First-principles data

We ran r2SCAN on Ta$_2$W$_3$Ge$_2$Si$_8$ in Fmm2 (biaxially strained by +3% in the (001) plane, cell otherwise fixed) and found that its average nearest-neighbor distance is 2.640 Å, its shortest Ta–X distance (X in the first shell) is 2.681 Å and its longest center-to-vertex distance in the Ta coordination polyhedron is 2.749 Å. We ran PBEsol on SnSiGe2 in R3m (+1% biaxial strain in the (10-10) plane, other dimensions held) and found that its average nearest-neighbor distance is 2.490 Å, its shortest Ge–X distance (X in the first shell) is 2.406 Å and its longest center-to-vertex distance in the Ge coordination polyhedron is 2.672 Å. We ran PBEsol on Ru2CoNiPt4 in R-3m (on the lattice of Ru2CoNiAl4) and found that its average nearest-neighbor distance is 2.463 Å and its average first-shell bond length around the Pt site is 2.646 Å. When Al$_2$SeS in Pmn2$_1$ (+1% strain along the [001] axis, no transverse cell relaxation) is calculated with PBE, the average nearest-neighbor distance is 2.359 Å, the shortest Se–X distance (X in the first shell) is 2.438 Å and the longest center-to-vertex distance in the Se coordination polyhedron is 2.487 Å. We ran PBEsol on CsAlSiO$_4$ in Pna2$_1$ (+3.6% [010]/[001] shear strain) and found that its average nearest-neighbor distance is 1.853 Å, its shortest Al–X distance (X in the first shell) is 1.741 Å and its longest center-to-vertex distance in the Al coordination polyhedron is 1.776 Å. We ran PBE on AgCuAu2 in P4/mmm (on the lattice of AgCuZn2) and found that its average nearest-neighbor distance is 2.629 Å and its average Au-site bond length (13 nearest neighbors) is 2.797 Å. When ScTaB$_4$ in Pmmm (biaxially strained by -1.5% in the (001) plane, cell otherwise fixed) is calculated with PBE, the average nearest-neighbor distance is 1.991 Å, the shortest B–X distance (X in the first shell) is 1.769 Å and the longest center-to-vertex distance in the B coordination polyhedron is 1.808 Å. When an isolated sheet of Sb$_2$Se$_2$Te (under an in-plane biaxial strain of +1.5%) is calculated with PBE, the average nearest-neighbor distance is 2.944 Å, the thickness between the outermost atoms is 6.890 Å, the shortest Sb–X distance (X in the first shell) is 2.842 Å and the longest center-to-vertex distance in the Sb coordination polyhedron is 3.048 Å. When yttrium oxychloride (YOCl) in P4/nmm (using the CeOCl cell parameters) is calculated with PBE, the average nearest-neighbor distance is 2.607 Å and the average Y-site bond length (4 nearest neighbors) is 2.296 Å. When Ti8Si7Ge in P2/m (+2.4% uniaxial strain along [100], other dimensions held) is calculated with PBE, the average nearest-neighbor distance is 2.632 Å, the shortest Si–X distance (X in the first shell) is 2.612 Å and the longest center-to-vertex distance in the Si coordination polyhedron is 2.960 Å. We ran PBE on Ti$_2$CuAl in Pmmm (+1.5% [001]/[100] shear strain) and found that its average nearest-neighbor distance is 2.658 Å, its shortest Ti–X distance (X in the first shell) is 2.633 Å and its longest center-to-vertex distance in the Ti coordination polyhedron is 2.909 Å. We ran PBEsol on a sheet of TiMoSe3Te and found that its average nearest-neighbor distance is 2.553 Å, its thickness between the outermost atoms is 3.522 Å, its lattice parameter a is 3.371 Å, its b lattice parameter is 5.903 Å and its average Ti-site bond length (6 nearest neighbors) is 2.577 Å. When Ba2ScTaO6 in Amm2 (+1% uniaxial strain along [010], other dimensions held) is calculated with PBE, the average nearest-neighbor distance is 2.168 Å, the shortest O–X distance (X in the first shell) is 1.951 Å and the longest center-to-vertex distance in the O coordination polyhedron is 2.234 Å. We ran PBEsol on Cu2AlSn in P-6m2 (on the lattice of Au2AlSn) and found that its average nearest-neighbor distance is 2.655 Å and its average Cu-site bond length (8 nearest neighbors) is 2.766 Å. We ran r2SCAN on NiAgCu2 in I-4m2 (+2.4% uniaxial strain along [110], other dimensions held) and found that its average nearest-neighbor distance is 2.623 Å, its shortest Cu–X distance (X in the first shell) is 2.623 Å and its longest center-to-vertex distance in the Cu coordination polyhedron is 2.686 Å. When W$_4$MoCAs$_4$ in P3m1 (biaxially strained by -2.25% in the (11$\bar{2}$0) plane, cell otherwise fixed) is calculated with r2SCAN, the average nearest-neighbor distance is 2.416 Å, the shortest As–X distance (X in the first shell) is 2.480 Å and the longest center-to-vertex distance in the As coordination polyhedron is 2.518 Å. When HfSSe in C2/m (+2.25% [010]/[001] shear strain) is calculated with PBE+D3(BJ), the average nearest-neighbor distance is 2.574 Å, the shortest Hf–X distance (X in the first shell) is 2.537 Å and the longest center-to-vertex distance in the Hf coordination polyhedron is 2.666 Å. We ran PBE on a sheet of InCr2FeO4F4 (remark: not the ground state) and found that its average nearest-neighbor distance is 2.009 Å, its thickness between the outermost atoms is 4.445 Å, its lattice parameter a is 3.949 Å, its b lattice parameter is 6.207 Å and its average F-site bond length (2 nearest neighbors) is 2.013 Å. When CdC$_6$ in P6/mmm (using the SnC$_6$ cell parameters) is calculated with PBE, the average nearest-neighbor distance is 1.801 Å and the average Cd-site bond length (18 nearest neighbors) is 4.157 Å. When an isolated sheet of CrPCl (+3% in-plane uniaxial strain perpendicular to the shortest lattice vector) is calculated with PBEsol, the average nearest-neighbor distance is 2.336 Å, the thickness between the outermost atoms is 2.540 Å, the shortest P–X distance (X in the first shell) is 2.246 Å, the longest center-to-vertex distance in the P coordination polyhedron is 2.262 Å and the in-plane strain perpendicular to the loading direction is -0.836 %. When lithium (Li) in P6$_3$/mmc is calculated with PBE+D3(BJ) (remark: doubtful), the average nearest-neighbor distance is 2.957 Å. We ran PBE on an isolated sheet of ScSbSeTe$_2$ (uniaxial Δa/a$_0$ = +0.5%, with a the shortest lattice vector) and found that its average nearest-neighbor distance is 2.906 Å, its thickness between the outermost atoms is 6.881 Å, its shortest Sb–X distance (X in the first shell) is 2.964 Å, its longest center-to-vertex distance in the Sb coordination polyhedron is 3.074 Å and its in-plane strain perpendicular to the loading direction is -0.124 %. We ran PBEsol on aluminum diboride (AlB$_2$) in P6/mmm (using the MgB$_2$ cell parameters) and found that its average nearest-neighbor distance is 2.008 Å and its average Al-site bond length (12 nearest neighbors) is 2.488 Å. We ran PBE on an isolated sheet of molybdenum ditelluride (MoTe$_2$) (under an in-plane biaxial strain of +6%) and found that its average nearest-neighbor distance is 2.784 Å, its thickness between the outermost atoms is 3.473 Å, its shortest Mo–X distance (X in the first shell) is 2.784 Å and its longest center-to-vertex distance in the Mo coordination polyhedron is 2.784 Å. We ran PBE on In$_2$AlP$_3$ in P3m1 (biaxially strained by +2% in the (11$\bar{2}$0) plane, cell otherwise fixed) and found that its average nearest-neighbor distance is 2.502 Å, its shortest In–X distance (X in the first shell) is 2.569 Å and its longest center-to-vertex distance in the In coordination polyhedron is 2.631 Å. We ran PBE on Hf$_3$Ni$_4$ in R$\bar{3}$ (using the Ti$_3$Ni$_4$ cell parameters) and found that its average nearest-neighbor distance is 2.458 Å and its average Hf-site bond length (10 nearest neighbors) is 2.622 Å. When V$_4$C$_3$Si in P6$_3$/mmc (using the Nb$_4$C$_3$Si cell parameters) is calculated with PBEsol, the average nearest-neighbor distance is 2.225 Å and the average first-shell bond length around the V site is 2.162 Å. When rubidium aluminate (RbAlO$_2$) in Fd$\bar{3}$m (biaxially strained by +2.4% in the (001) plane, cell otherwise fixed) is calculated with PBEsol, the average nearest-neighbor distance is 2.165 Å, the shortest Rb–X distance (X in the first shell) is 3.350 Å and the longest center-to-vertex distance in the Rb coordination polyhedron is 3.539 Å. When HfTiGe$_2$O$_8$ in I$\bar{4}$m2 (using the HfSnGe$_2$O$_8$ cell parameters) is calculated with PBE, the average nearest-neighbor distance is 1.848 Å and the average Ti-site bond length (8 nearest neighbors) is 2.187 Å. When an isolated sheet of PbSnO$_2$ (uniaxial Δa/a$_0$ = -0.75%, with a the shortest lattice vector) is calculated with PBEsol, the average nearest-neighbor distance is 2.251 Å, the thickness between the outermost atoms is 2.382 Å, the shortest O–X distance (X in the first shell) is 2.235 Å, the longest center-to-vertex distance in the O coordination polyhedron is 2.298 Å and the in-plane strain perpendicular to the loading direction is 0.776 %. We ran PBE on K$_3$AgCr$_2$O$_8$ in P$\bar{3}$m1 (+2.25% [0001]/[1$\bar{1}$00] shear strain) and found that its average nearest-neighbor distance is 1.942 Å, its shortest Ag–X distance (X in the first shell) is 2.397 Å and its longest center-to-vertex distance in the Ag coordination polyhedron is 2.457 Å. We ran rev-vdW-DF2 on PbTiO$_2$Se in Pmm2 (using the PbTiO$_2$S cell parameters) and found that its average nearest-neighbor distance is 2.149 Å and its average Se-site bond length (4 nearest neighbors) is 2.671 Å.